| compound | symmetry | functional | volume per atom [Å3/atom] |
|---|---|---|---|
| Rb2W3Mo3Te6 | P-6 | r2SCAN+rVV10 | 27.7 |